monoclinic HfO2 (P21/c, No. 14), In at the Hf position complexed with S at the O position, C1-symmetric defect at the 4-fold O site, q = +3 / r2SCAN / mean separation of the defect's sulfur atom from 2 neighbouring oxygen atoms: 1.608 Å / net spin magnetic moment: 0 μB